| Compound | Symmetry | Case | Method | Remark | Surface energy γ [J/m2] | expt. |
|---|---|---|---|---|---|---|
| (11-20) TiCrC2 surface | R-3m | 8.8 Å thick film | MACE-MPA-0 (machine-learned potential) | - | 2.72 | - |
| (100) NbP2 surface | C2/m | 15.4 Å thick film | PBE | doubtful: it includes the strain energy of another functional's geometry | 2.18 | - |
| (101) theta-Al2Cu surface | I4/mcm | 9.5 Å thick film | PBE | - | 1.13 | - |
| (001) bct In surface | - | 13.6 Å thick film | LDA | doubtful: it includes the strain energy of another functional's geometry | 0.62 | In (I4/mmm): mean surface energy = 0.6 J/m² |
| FeGe2 | I4/mcm | (101) surface, 9.4 Å film | MACE-MPA-0 (machine-learned potential) | not the ground state | 1.02 | - |
| ferroelectric LiTaO3 | R3c | (11-20) surface, 10.4 Å film | WC | doubtful: it includes the strain energy of another functional's geometry | 1.44 | - |
| (110) YInN2 surface | P4/mmm | 4.8 Å thick film | PBEsol | doubtful: it includes the strain energy of another functional's geometry | 0.95 | - |
| RuCuAl4 | I422 | (100) surface, 8.9 Å film | PBEsol | - | 1.85 | - |
| (100) TlGaSe2 surface | I4/mcm | 7.8 Å thick film | PBEsol | doubtful: it includes the strain energy of another functional's geometry | 0.24 | - |
| 4H-ZnSe | P63mc | (10-10) surface, 6.9 Å film | PBEsol | - | 0.46 | ZnSe (F-43m): surface energy = 0.6 J/m² ((110) face, fracture energy, fracture experiments) |
| (001) Al4GeO8 surface | C2/m | 7.6 Å thick film | MACE-MPA-0 (machine-learned potential) | - | 1.14 | - |
| (001) anticotunnite Na2S surface | - | 4.2 Å thick film | PBEsol | - | 0.32 | - |
| (100) MgSiO3 surface | C2/m | 6.2 Å thick film | PBEsol | - | 0.23 | - |
| (100) LaPd2Sb2 surface | P4/nmm | 9.3 Å thick film | r2SCAN+rVV10 | doubtful: it includes the strain energy of another functional's geometry | 0.98 | - |
| (11-20) PtNiAl3 surface | P3m1 | 6.2 Å thick film | PBEsol | - | 1.70 | - |
| (110) LaSO surface | Cmce | 10.7 Å thick film | PBE | doubtful: it includes the strain energy of another functional's geometry | 0.90 | - |
| (100) Pb2SSe surface | Pmmn | 8.6 Å thick film | PBE | - | 0.23 | - |
| (11-20) InAl2Sb3 surface | P3m1 | 6.7 Å thick film | PBE | - | 0.48 | - |
| (11-20) CoAg surface | R-3m | 8.1 Å thick film | PET-OMat-S (machine-learned potential) | - | 1.01 | - |
| (010) BiSbTe4 surface | C2/m | 4.6 Å thick film | PET-OMAD-S (machine-learned potential) | - | 0.27 | - |
| (11-20) LuY2Ni3Sb3 surface | P3m1 | 6.7 Å thick film | PET-OMat-S+D3(BJ) (machine-learned potential) | - | 1.66 | - |
| (110) Fe2PtPd surface | P4/mmm | 7.7 Å thick film | PET-OMat-S (machine-learned potential) | - | 2.01 | - |
| Hg3O2Cl2 | P21/c | (001) surface, 6.4 Å film | MACE-MPA-0 (machine-learned potential) | doubtful: the cells may differ in a second way, such as a distortion that only some of them made, so their differences needn't come from the stated change | 0.12 | - |
| (010) In2GaSb2As surface | Cm | 9.0 Å thick film | MACE-MPA-0 (machine-learned potential) | - | 0.40 | - |